Task: estimate the HSE06 ΔSCF on r²SCAN geometries result for a Ga atom (with a share of the trapped electrons; neighbours O at 1.89, 1.90 and 2.06 Å; nearest metal Zn at 2.42 Å; 3.33 Å from the defect) at interstitial H (charge -1; as a hydroxyl; nearest metals Ga at 2.4 Å, Zn at 2.4 Å, Zn at 2.8 Å, Zn at 3.0 Å and Zn at 3.1 Å) in gallium zinc oxide (amorphous, 1 Ga per 5 Zn) (remark: not checked against measurements; a learned potential made the glass; metals trap two of the electrons, and in HSE06 such forms are almost never as stable as charge +1; includes a lasting rearrangement of the glass; without the cell's charged background, about 0.2 eV higher per unit of positive charge).
Answer: core-level Ga 2p binding-energy shift (relative to its element's mean in the defect-free film) -0.47 eV

Task: estimate the harmonic transition-state theory on optB88-vdW//rev-vdW-DF2 result for the reaction Al(C2H5)F2* → Al(C2H5)F* + F* on Al/Ru-terminated RuAl(110) (remark: the same calculation in rev-vdW-DF2 missed its lab check on barriers).
Answer: log10 of the forward rate constant in s⁻¹ (200 °C) 7.8, log10 of the forward rate constant in s⁻¹ (300 °C) 8.7, log10 of the forward rate constant in s⁻¹ (400 °C) 9.4, log10 of the backward rate constant in s⁻¹ (300 °C, per site at unit coverages) 12.4 and log10 of the reaction probability per collision from the gas (300 °C) 0.0

Task: estimate the r²SCAN+rVV10 result for charge-compensated La/Y co-doped polar orthorhombic HfO2 (Pca2_1) with La on 3.12% and Y on 3.12% of cation sites and vacancies on 1.56% of O sites (zero stress, single Hf30LaYO63 SQS, homogeneous polarization switching via Pbcm, O ions crossing the cation planes) (remark: not checked against measurements).
Answer: switching barrier 154.3 meV per formula unit, energy of the reversed state relative to the start, with the dopants left in place -3.6 meV per formula unit and spontaneous polarization (half the charge switched along c) 66.2 μC/cm²

Task: estimate the r²SCAN+rVV10 result for Cl(i) in orthorhombic Sb2Se3.
Answer: distance from the Cl atom to its nearest neighbour, Sb (charge -1) 2.81 Å

Task: estimate the DD-r²SCAN result for the Si(Ga)-Mn(Ga) associate in GaN (global-minimum configuration found for each charge state) (remark: the pair may not be bound; its two charges lie on unlike sites or axes; not checked against measurements).
Answer: transition level above valence band (+2/+1) 0.64 eV, pressure coefficient of the transition level's height above the valence band (+2/+1) 6 meV/GPa and pressure coefficient of the transition level's depth below the conduction band (+2/+1) 32 meV/GPa

Task: estimate the DD-PBE0 on HSE06 geometries result for Ag(In) in c-In2O3 (charge +1, spin 1/2, on the In site with 6 O at a mean 2.18 Å, about Ci symmetry).
Answer: net spin on all the Ag atoms 0.29 electrons, net spin on all the In atoms -0.01 electrons and net spin on all the O atoms 0.72 electrons

Task: estimate the r2SCAN result for Co on In's site in InAl3As4 (space group P-43m) (an ordered alloy).
Answer: Bader charge of the Co atom (defect charge +1) 0.44 e and Bader charge of the Co atom (defect charge -1) 0.58 e

Task: estimate the PW6B95-D3(BJ)//ωB97X-D3(BJ) result for the gas-phase protolysis MoH2(EtCp)2 + N2H4 → MoH2(NH2NH)(EtCp) + EtCpH (EtCpH: 1-ethylcyclopentadiene) (remark: the same calculation in ωB97M-V missed its lab check on transition metals' reaction enthalpies).
Answer: reaction enthalpy at 298 K 151.1 kJ/mol